1. 4H-silicon carbide [P63mc], zinc-for-silicon substitution (Zn(Si)), 4H structure, hexagonal Si lattice site, charge-neutral, spin moment 2 μB per defect, 1×10²⁰ defects per cm³: HSE06 (partly with r2SCAN force constants) + T-matrix and Boltzmann transport (remark: the same calculation in r2SCAN missed its lab check; leaves out scattering by the defect's spin or reorientation; rough, as its electronic state depends on the k-points) mean defect-induced phonon scattering rate at 2 THz 0.76 ns⁻¹, mean defect-induced phonon scattering rate at 3 THz 6.8 ns⁻¹, mean defect-induced phonon scattering rate at 4 THz 110 ns⁻¹, mean defect-induced phonon scattering rate at 6 THz 120 ns⁻¹, mean defect-induced phonon scattering rate at 8 THz 100 ns⁻¹, mean defect-induced phonon scattering rate at 12 THz 140 ns⁻¹
2. wurtzite ZnO [P63mc], Sn on Zn's site, charge +2, no free-carrier scattering, 1e20 defects/cm³: r2SCAN + T-matrix and Boltzmann transport (remark: this method missed its lab check on dopants that give free carriers; the defect's scattering is probably a little low; the change in the bonds probably reaches beyond the atoms calculated) mean defect-induced phonon scattering rate at 1.5 THz 5.4 ns⁻¹, mean defect-induced phonon scattering rate at 2 THz 35 ns⁻¹, mean defect-induced phonon scattering rate at 3 THz 51 ns⁻¹, mean defect-induced phonon scattering rate at 4 THz 41 ns⁻¹
3. c-boron nitride, phosphorus-for-boron substitution (P(B)), N_defect = 1e20 cm^-3, charge state +2, free-carrier scattering omitted: r2SCAN + T-matrix and Boltzmann transport (remark: this method missed its lab check on dopants that give free carriers; the defect's scattering is probably a little low) mean defect-induced phonon scattering rate at 3 THz 0.072 ns⁻¹, mean defect-induced phonon scattering rate at 4 THz 0.25 ns⁻¹, mean defect-induced phonon scattering rate at 6 THz 1.5 ns⁻¹, mean defect-induced phonon scattering rate at 8 THz 6.7 ns⁻¹, mean defect-induced phonon scattering rate at 12 THz 97 ns⁻¹, mean defect-induced phonon scattering rate at 16 THz 90 ns⁻¹
4. zinc blende GeSi, bismuth-for-silicon substitution (Bi(Si)), ordered cell, defect charge +1, defect density 1e20 cm⁻³, scattering by free carriers not included: r2SCAN + T-matrix and Boltzmann transport (remark: this method missed its lab check on dopants that give free carriers; the real, disordered material conducts heat much less well) mean defect-induced phonon scattering rate at 0.5 THz 0.071 ns⁻¹, mean defect-induced phonon scattering rate at 1 THz 2.0 ns⁻¹, mean defect-induced phonon scattering rate at 1.5 THz 56 ns⁻¹, mean defect-induced phonon scattering rate at 2 THz 190 ns⁻¹, mean defect-induced phonon scattering rate at 3 THz 53 ns⁻¹, mean defect-induced phonon scattering rate at 4 THz 51 ns⁻¹
5. alpha-gallium(III) oxide [R-3c], magnesium-for-gallium substitution (Mg(Ga)), N_defect = 1e20 cm^-3, charge state -1, free-carrier scattering omitted: HSE06 (partly with r2SCAN force constants) + T-matrix and Boltzmann transport (remark: the same calculation in r2SCAN missed its lab check on dopants that give free carriers; the defect's scattering is probably a little low) mean defect-induced phonon scattering rate at 1.5 THz 0.11 ns⁻¹, mean defect-induced phonon scattering rate at 2 THz 0.35 ns⁻¹, mean defect-induced phonon scattering rate at 3 THz 2.5 ns⁻¹, mean defect-induced phonon scattering rate at 4 THz 18 ns⁻¹, mean defect-induced phonon scattering rate at 6 THz 57 ns⁻¹, mean defect-induced phonon scattering rate at 8 THz 66 ns⁻¹
6. carbon [Fd-3m], substitutional cerium (Ce(C)), N_defect = 1e20 cm^-3, charge state +2, free-carrier scattering omitted: r2SCAN + T-matrix and Boltzmann transport (remark: this method missed its lab check on dopants that give free carriers) mean defect-induced phonon scattering rate at 4 THz 24 ns⁻¹, mean defect-induced phonon scattering rate at 6 THz 270 ns⁻¹, mean defect-induced phonon scattering rate at 8 THz 320 ns⁻¹, mean defect-induced phonon scattering rate at 12 THz 78 ns⁻¹, mean defect-induced phonon scattering rate at 16 THz 150 ns⁻¹, mean defect-induced phonon scattering rate at 24 THz 170 ns⁻¹
7. β-Si3N4 [P63/m], Fe on Si's site, charge -2, 4 unpaired electrons, no free-carrier scattering, 1e20 defects/cm³: PBEsol (partly with r2SCAN force constants) + T-matrix and Boltzmann transport (remark: the same calculation in r2SCAN missed its lab check on dopants that give free carriers; the defect's scattering is probably a little low; leaves out scattering by the defect's spin or reorientation; this method makes the pure crystal's conductivity far too high; sensitive to a small gap between the defect's levels) mean defect-induced phonon scattering rate at 2 THz 2.9 ns⁻¹, mean defect-induced phonon scattering rate at 3 THz 130 ns⁻¹, mean defect-induced phonon scattering rate at 4 THz 120 ns⁻¹, mean defect-induced phonon scattering rate at 6 THz 210 ns⁻¹, mean defect-induced phonon scattering rate at 8 THz 180 ns⁻¹, mean defect-induced phonon scattering rate at 12 THz 140 ns⁻¹
8. ZnInGaO4 [R3m], F on O's site, ordered model, (1 Ga + 3 Zn)-coordinated O site, charge +1, no free-carrier scattering, 1e20 defects/cm³: HSE06 (partly with r2SCAN force constants) + T-matrix and Boltzmann transport (remark: the same calculation in r2SCAN missed its lab check on dopants that give free carriers; the defect's scattering is probably a little low; the real, disordered material conducts heat much less well) mean defect-induced phonon scattering rate at 0.5 THz 0.016 ns⁻¹, mean defect-induced phonon scattering rate at 1 THz 0.32 ns⁻¹, mean defect-induced phonon scattering rate at 1.5 THz 2.9 ns⁻¹, mean defect-induced phonon scattering rate at 2 THz 38 ns⁻¹, mean defect-induced phonon scattering rate at 3 THz 37 ns⁻¹, mean defect-induced phonon scattering rate at 4 THz 39 ns⁻¹
9. w-aluminum nitride, gadolinium-for-aluminum substitution (Gd(Al)), with 1 × 10²⁰ cm⁻³ of charge-neutral defects: HSE06 (partly with r2SCAN force constants) + T-matrix and Boltzmann transport (remark: the same calculation in r2SCAN missed its lab check) mean defect-induced phonon scattering rate at 2 THz 13 ns⁻¹, mean defect-induced phonon scattering rate at 3 THz 760 ns⁻¹, mean defect-induced phonon scattering rate at 4 THz 170 ns⁻¹, mean defect-induced phonon scattering rate at 6 THz 83 ns⁻¹, mean defect-induced phonon scattering rate at 8 THz 98 ns⁻¹, mean defect-induced phonon scattering rate at 12 THz 85 ns⁻¹
10. alpha-aluminum oxide [R-3c], fluorine-for-oxygen substitution (F(O)), N_defect = 1e20 cm^-3, charge state +1, free-carrier scattering omitted: HSE06 (partly with r2SCAN force constants) + T-matrix and Boltzmann transport (remark: the same calculation in r2SCAN missed its lab check on dopants that give free carriers; the defect's scattering is probably a little low) mean defect-induced phonon scattering rate at 2 THz 0.16 ns⁻¹, mean defect-induced phonon scattering rate at 3 THz 0.87 ns⁻¹, mean defect-induced phonon scattering rate at 4 THz 3.0 ns⁻¹, mean defect-induced phonon scattering rate at 6 THz 22 ns⁻¹, mean defect-induced phonon scattering rate at 8 THz 49 ns⁻¹, mean defect-induced phonon scattering rate at 12 THz 79 ns⁻¹
11. rock salt magnesium oxide, carbon-for-oxygen substitution (C(O)), 1×10^20 uncharged defects per cm³, each with 2 unpaired electrons: r2SCAN + T-matrix and Boltzmann transport (remark: this method missed its lab check; leaves out scattering by the defect's spin or reorientation; the change in the bonds probably reaches beyond the atoms calculated) mean defect-induced phonon scattering rate at 2 THz 0.40 ns⁻¹, mean defect-induced phonon scattering rate at 3 THz 2.3 ns⁻¹, mean defect-induced phonon scattering rate at 4 THz 8.1 ns⁻¹, mean defect-induced phonon scattering rate at 6 THz 45 ns⁻¹, mean defect-induced phonon scattering rate at 8 THz 74 ns⁻¹, mean defect-induced phonon scattering rate at 12 THz 110 ns⁻¹
12. diamond cubic silicon, substitutional yttrium (Y(Si)), charge state +1, off-center Y, free-carrier scattering neglected, defect concentration 1×10²⁰ cm⁻³: r2SCAN + T-matrix and Boltzmann transport (remark: this method missed its lab check on dopants that give free carriers; rough, as its electronic state depends on the k-points; sensitive to a small gap between the defect's levels) mean defect-induced phonon scattering rate at 1 THz 0.66 ns⁻¹, mean defect-induced phonon scattering rate at 1.5 THz 16 ns⁻¹, mean defect-induced phonon scattering rate at 2 THz 170 ns⁻¹, mean defect-induced phonon scattering rate at 3 THz 92 ns⁻¹, mean defect-induced phonon scattering rate at 4 THz 190 ns⁻¹, mean defect-induced phonon scattering rate at 6 THz 160 ns⁻¹
13. ZB gallium arsenide, tungsten in an interstitial position (W(i)), with 1 × 10²⁰ cm⁻³ of charge-neutral defects: r2SCAN + T-matrix and Boltzmann transport (remark: this method missed its lab check) mean defect-induced phonon scattering rate at 0.5 THz 0.14 ns⁻¹, mean defect-induced phonon scattering rate at 1 THz 3.5 ns⁻¹, mean defect-induced phonon scattering rate at 1.5 THz 52 ns⁻¹, mean defect-induced phonon scattering rate at 2 THz 160 ns⁻¹, mean defect-induced phonon scattering rate at 3 THz 120 ns⁻¹, mean defect-induced phonon scattering rate at 4 THz 39 ns⁻¹